First-principles data

According to r2SCAN, a (100)-oriented MgPd4H4 surface in I4/m, tetragonal has an electron work function of 4.16 eV. According to r2SCAN+rVV10, ordered Sn0.25Ge0.75Te in R3m, rhombohedral has a density of 6.10 g/cc, an E_compound − E_competing phases of 38 meV/atom and a cohesive energy of 3.29 eV per atom.